First-principles data

compound; system; functional; remark; result
amorphous In-Ga-Zn-O (In:Ga:Zn = 1:3:6); "O atom (bonded to 1 In and 2 Zn; 3.95 Å from the defect) at two interstitial H from a split H2 (charge 0; as one H on metal and a hydroxyl; the metals nearest to either H are Zn at 1.7 Å, Zn at 1.8 Å, Ga at 2.3 Å, Zn at 2.5 Å and In at 2.7 Å)"; LAK on r2SCAN geometries; "such values missed their lab check; a learned potential made the glass"; ¹⁷O quadrupolar coupling constant C_Q 1.81 MHz
amorphous In-Ga-Zn oxide (In:Ga:Zn = 1:3:2); "O atom (bonded to 2 Ga and 1 Zn; 3.62 Å from the defect) at interstitial H (charge +1; as a hydroxyl; nearest metals Ga at 2.3 Å, Zn at 2.4 Å, Zn at 2.5 Å, Zn at 2.7 Å and Ga at 2.9 Å)"; r²SCAN; "such values missed their lab check; a learned potential made the glass; includes a lasting rearrangement of the glass"; "¹⁷O quadrupolar coupling constant C_Q 4.94 MHz; asymmetry parameter of the nuclear quadrupole interaction 0.37"
amorphous indium-gallium oxide (3:1 In:Ga); "O atom (bonded to 2 In and 1 Ga; to 2 In and 2 Ga without the defect; 2.32 Å from the defect) at an O vacancy (charge +2; the missing O was bonded to 2 In and 2 Ga; nearest metals Ga at 2.2 Å, Ga at 2.3 Å, In at 2.3 Å, In at 2.4 Å and Ga at 3.6 Å)"; r²SCAN; "such values missed their lab check; a learned potential made the glass"; "¹⁷O quadrupolar coupling constant C_Q 4.09 MHz; asymmetry parameter of the nuclear quadrupole interaction 0.71"
amorphous Ga-Zn oxide (Ga:Zn = 1:1); "O atom (bonded to 2 Ga and 1 Zn; to 2 Ga and 2 Zn without the defect; 3.40 Å from the defect) at interstitial H (charge -1; as H on metal; nearest metals Zn at 1.6 Å, Zn at 2.2 Å, Zn at 2.4 Å, Zn at 2.8 Å and Ga at 2.8 Å)"; r²SCAN; "such values missed their lab check; a learned potential made the glass; usually not the lowest form at this charge; includes a lasting rearrangement of the glass"; "¹⁷O quadrupolar coupling constant C_Q 4.40 MHz; asymmetry parameter of the nuclear quadrupole interaction 0.46"
amorphous In-Ga-Zn-O (In:Ga:Zn = 5:1:6); "O atom (neighbours Zn at 2.00 Å (which has 4 O), In at 2.09 Å (4 O), Zn at 2.11 Å (4 O), In at 2.30 Å (6 O); 2.69 Å from the defect) at an O vacancy (charge +2; the missing O was bonded to 2 In and 2 Zn; nearest metals Zn at 2.1 Å, In at 2.2 Å, In at 2.3 Å, Zn at 2.4 Å and Zn at 3.2 Å)"; HSE06 on r2SCAN geometries; "such values missed their lab check; a learned potential made the glass; the sign means little, as η is near 1"; "¹⁷O quadrupolar coupling constant C_Q 3.21 MHz; asymmetry parameter of the nuclear quadrupole interaction 0.87"
amorphous In-Zn oxide (In:Zn = 2:1); "O atom (bonded to 3 In and 1 Zn; 3.06 Å from the defect) at interstitial H (charge -1; as H on metal; nearest metals In at 1.8 Å, In at 1.9 Å, Zn at 2.9 Å, In at 3.0 Å and In at 3.2 Å)"; HSE06 on r2SCAN geometries; "such values missed their lab check; a learned potential made the glass; usually not the lowest form at this charge; the sign means little, as η is near 1"; ¹⁷O quadrupolar coupling constant C_Q -1.58 MHz
amorphous indium-gallium oxide (1:1 In:Ga); "O atom (bonded to 2 In and 1 Ga; 3.47 Å from the defect) at interstitial H (charge +1; as a hydroxyl; nearest metals In at 2.5 Å, Ga at 2.5 Å, Ga at 2.7 Å, Ga at 3.1 Å and Ga at 3.1 Å)"; r²SCAN; "such values missed their lab check; a learned potential made the glass; includes a lasting rearrangement of the glass"; "¹⁷O quadrupolar coupling constant C_Q 4.92 MHz; asymmetry parameter of the nuclear quadrupole interaction 0.48"
amorphous indium-gallium oxide (1:5 In:Ga); "O atom (bonded to 1 In and 2 Ga; 3.61 Å from the defect) at an O vacancy (charge +2; the missing O was bonded to 1 In and 2 Ga; nearest metals Ga at 2.5 Å, In at 2.7 Å, In at 3.4 Å, Ga at 3.6 Å and Ga at 3.7 Å)"; r²SCAN; "such values missed their lab check; a learned potential made the glass; includes a lasting rearrangement of the glass"; "¹⁷O quadrupolar coupling constant C_Q 6.61 MHz; asymmetry parameter of the nuclear quadrupole interaction 0.51"
amorphous In-Ga-Zn oxide (In:Ga:Zn = 2:1:2); "O atom (neighbours Ga at 1.93 Å (which has 4 O), Ga at 1.95 Å (3 O), Zn at 2.01 Å (4 O), In at 2.55 Å (6 O); 3.16 Å from the defect) at interstitial H (charge -1; as H on metal; nearest metals Ga at 1.6 Å, Ga at 1.9 Å, Zn at 3.1 Å, In at 3.1 Å and Ga at 3.4 Å)"; r²SCAN; "such values missed their lab check; a learned potential made the glass; usually not the lowest form at this charge; includes a lasting rearrangement of the glass"; "¹⁷O quadrupolar coupling constant C_Q 4.67 MHz; asymmetry parameter of the nuclear quadrupole interaction 0.18"
amorphous In2O3; "O atom (bonded to 3 In; 2.85 Å from the defect) at an O vacancy holding two H (charge +2; as one H on metal and a hydroxyl; the missing O was bonded to 4 In; nearest metals In at 2.0 Å, In at 2.3 Å, In at 2.4 Å, In at 2.9 Å and In at 4.0 Å)"; r²SCAN; "such values missed their lab check; a learned potential made the glass; the sign means little, as η is near 1"; "¹⁷O quadrupolar coupling constant C_Q 4.43 MHz; asymmetry parameter of the nuclear quadrupole interaction 0.97"
amorphous In-Ga-Zn-O (In:Ga:Zn = 2:3:1); "O atom (bonded to 2 In and 1 Ga; 3.96 Å from the defect) at an O vacancy holding one H (charge +1; as H on metal; the missing O was bonded to 1 In and 2 Ga; nearest metals Ga at 1.8 Å, In at 1.9 Å, Ga at 2.8 Å, Ga at 3.3 Å and Ga at 3.4 Å)"; LAK on r2SCAN geometries; "such values missed their lab check; a learned potential made the glass"; ¹⁷O quadrupolar coupling constant C_Q 4.66 MHz
amorphous gallium-zinc oxide (2:1 Ga:Zn); "O atom (bonded to 1 Ga and 3 Zn; 2.84 Å from the defect) at an O vacancy holding one H (charge +1; as H on metal; the missing O was bonded to 2 Ga and 2 Zn; nearest metals Zn at 1.9 Å, Ga at 1.9 Å, Zn at 2.4 Å, Ga at 2.4 Å and Zn at 3.4 Å)"; HSE06 on r2SCAN geometries; "such values missed their lab check; a learned potential made the glass"; ¹⁷O quadrupolar coupling constant C_Q 1.82 MHz
amorphous gallium-zinc oxide (1:5 Ga:Zn); O atom (bonded to 1 Ga and 2 Zn at 1.81 to 1.92 Å), quenched structure 4, no defects; r²SCAN; "such values missed their lab check; a learned potential made the glass"; "¹⁷O quadrupolar coupling constant C_Q -4.41 MHz; asymmetry parameter of the nuclear quadrupole interaction 0.76"
amorphous indium-zinc oxide (5:1 In:Zn); "O atom (bonded to 4 In; 3.17 Å from the defect) at an O vacancy holding two H (charge +2; as one H on metal and a hydroxyl; the missing O was bonded to 3 In; nearest metals In at 2.0 Å, In at 2.1 Å, In at 2.3 Å, Zn at 3.4 Å and In at 3.6 Å)"; HSE06 on r2SCAN geometries; "such values missed their lab check; a learned potential made the glass"; ¹⁷O quadrupolar coupling constant C_Q 1.79 MHz
amorphous In-Ga-Zn-O (In:Ga:Zn = 2:1:1); "O atom (bonded to 3 In and 1 Ga; 3.81 Å from the defect) at an O vacancy (charge 0; the missing O was bonded to 1 In and 2 Ga; nearest metals In at 1.6 Å, Ga at 1.7 Å, Ga at 2.2 Å, Zn at 3.4 Å and Zn at 3.5 Å)"; HSE06 on r2SCAN geometries; "such values missed their lab check; a learned potential made the glass"; ¹⁷O quadrupolar coupling constant C_Q 2.86 MHz
amorphous indium-zinc oxide (1:1 In:Zn); O atom (bonded to 2 In and 2 Zn at 2.00 to 2.21 Å), quenched structure 7, no defects; r²SCAN; "such values missed their lab check; a learned potential made the glass"; "¹⁷O quadrupolar coupling constant C_Q 3.75 MHz; asymmetry parameter of the nuclear quadrupole interaction 0.34"
amorphous indium-zinc oxide (1:5 In:Zn); "O atom (of a hydroxyl; neighbours Zn at 1.97 Å (which has 4 O), Zn at 2.09 Å (4 O), Zn at 2.22 Å (5 O); H at 0.993 Å; 0.99 Å from the defect) at interstitial H (charge +1; as a hydroxyl; nearest metals Zn at 2.3 Å, Zn at 2.4 Å, Zn at 2.5 Å, Zn at 2.5 Å and Zn at 2.8 Å)"; HSE06 on r2SCAN geometries; "such values missed their lab check; a learned potential made the glass"; "¹⁷O quadrupolar coupling constant C_Q -4.00 MHz; asymmetry parameter of the nuclear quadrupole interaction 0.49"
amorphous In-Ga-Zn oxide (In:Ga:Zn = 1:2:1); "O atom (bonded to 1 In and 2 Ga; 3.56 Å from the defect) (the higher in coupling of 2 such) at an O vacancy holding two H (charge +2; as one H on metal and a hydroxyl; the missing O was bonded to 1 In, 1 Ga and 1 Zn; nearest metals Zn at 1.9 Å, Ga at 2.1 Å, In at 2.9 Å, Ga at 3.3 Å and Ga at 3.3 Å)"; LAK on r2SCAN geometries; "such values missed their lab check; a learned potential made the glass"; ¹⁷O quadrupolar coupling constant C_Q 4.76 MHz
amorphous indium-gallium oxide (2:1 In:Ga); O atom (bonded to 3 In at 2.07 to 2.24 Å), quenched structure 5, no defects; HSE06 on r2SCAN geometries; "such values missed their lab check; a learned potential made the glass; the sign means little, as η is near 1"; ¹⁷O quadrupolar coupling constant C_Q -5.46 MHz
amorphous In-Ga-Zn-O (In:Ga:Zn = 1:4:1); "O atom (bonded to 1 In, 1 Ga and 2 Zn; 3.90 Å from the defect) at interstitial H (charge +1; as a hydroxyl; nearest metals Ga at 2.4 Å, Ga at 2.4 Å, Zn at 2.4 Å, Ga at 2.8 Å and Zn at 3.1 Å)"; HSE06 on r2SCAN geometries; "such values missed their lab check; a learned potential made the glass"; ¹⁷O quadrupolar coupling constant C_Q 2.10 MHz
amorphous In-Ga-Zn-O (In:Ga:Zn = 3:2:1); "O atom (bonded to 2 In and 1 Ga; 3.15 Å from the defect) at interstitial H (charge -1; as a hydroxyl; nearest metals Ga at 2.5 Å, Ga at 2.6 Å, Ga at 2.6 Å, In at 2.8 Å and In at 2.8 Å)"; r²SCAN; "such values missed their lab check; a learned potential made the glass; it may ionize in a larger cell; metals trap two of the electrons, and in HSE06 such forms are almost never as stable as charge +1; includes a lasting rearrangement of the glass"; "¹⁷O quadrupolar coupling constant C_Q 5.03 MHz; asymmetry parameter of the nuclear quadrupole interaction 0.22"
amorphous In-Ga-Zn-O (In:Ga:Zn = 3:1:1); "O atom (bonded to 2 In; to 3 In without the defect; 1.92 Å from the defect) at an O vacancy with one H 3.6 Å away (charge -1; as H on metal; the missing O was bonded to 3 In; the metals nearest to the vacant site are Ga at 1.7 Å, In at 1.7 Å, In at 2.3 Å, In at 3.1 Å and In at 3.1 Å)"; r²SCAN; "such values missed their lab check; a learned potential made the glass; it may ionize in a larger cell; metals trap two of the electrons, and in HSE06 such forms are almost never as stable as charge +1"; "¹⁷O quadrupolar coupling constant C_Q 4.72 MHz; asymmetry parameter of the nuclear quadrupole interaction 0.77"
amorphous Ga-Zn oxide (Ga:Zn = 5:1); "O atom (bonded to 2 Ga and 1 Zn; 3.20 Å from the defect) (the higher in coupling of 2 such) at an O vacancy (charge 0; the missing O was bonded to 2 Ga and 1 Zn; nearest metals Zn at 1.6 Å, Ga at 1.7 Å, Ga at 1.7 Å, Ga at 3.2 Å and Ga at 3.7 Å)"; r²SCAN; "such values missed their lab check; a learned potential made the glass"; "¹⁷O quadrupolar coupling constant C_Q 5.04 MHz; asymmetry parameter of the nuclear quadrupole interaction 0.78"
amorphous In-Ga-Zn-O (In:Ga:Zn = 2:1:3); "O atom (bonded to 3 In and 1 Zn; 3.15 Å from the defect) at an O vacancy (charge 0; the missing O was bonded to 2 In and 1 Zn; nearest metals In at 2.0 Å, Zn at 2.3 Å, In at 2.6 Å, Zn at 2.6 Å and In at 3.0 Å)"; LAK on r2SCAN geometries; "such values missed their lab check; a learned potential made the glass; it may ionize in a larger cell"; ¹⁷O quadrupolar coupling constant C_Q 2.81 MHz